First-principles data

YAuGe in P6_3mc, No. 186 was studied in r2SCAN meta-GGA, where its energy of formation equals -0.92 eV/atom. Within r2SCAN meta-GGA, corundum-type Mg4Ta2O9 is found to have an energy of formation of -3.10 eV/atom. TiCu3Au2 in Pmm2 was studied in r2SCAN meta-GGA, where its energy of formation equals -0.14 eV/atom. Within r2SCAN meta-GGA, Ca2CuIn in Amm2, No. 38 is found to have an energy of formation of -0.32 eV/atom. Nb4BeSi in P4/mcc, No. 124 was studied in r2SCAN meta-GGA, where its energy of formation equals -0.41 eV/atom. cubic perovskite SrSiO3 was studied in r2SCAN meta-GGA, where its energy of formation equals -2.99 eV/atom. Measurements on SrSiO3 (C2/c) find a formation enthalpy of -390.09 kcal/mol (298 K). Ga2TaO3 in P2_1/m, No. 11 was studied in r2SCAN meta-GGA, where its energy of formation equals -1.79 eV/atom. Fe3TiO6 in P1, No. 1 was studied in r2SCAN+U, where its energy of formation equals -2.13 eV/atom. Within r2SCAN meta-GGA, TaRh3Ge3 in Pm is found to have an energy of formation of -0.46 eV/atom. Within r2SCAN+rVV10, Hg2Se in C2/c is found to have an energy of formation of -0.12 eV/atom. Within r2SCAN meta-GGA, VCo3Zn2 in P-3m1 is found to have an energy of formation of -0.05 eV/atom. Within r2SCAN+rVV10, VSbF8 in Imm2 is found to have an energy of formation of -2.69 eV/atom. Within r2SCAN meta-GGA, NbFe2Rh3 in P4/mmm is found to have an energy of formation of -0.32 eV/atom. Within r2SCAN meta-GGA, Cu3Au-type Mn3Sb is found to have an energy of formation of -0.07 eV/atom. CuInGe2P4 in P-421m was studied in r2SCAN+rVV10, where its energy of formation equals -0.15 eV/atom. Within r2SCAN meta-GGA, ZrTi2C in R-3m, No. 166 is found to have an energy of formation of -0.52 eV/atom.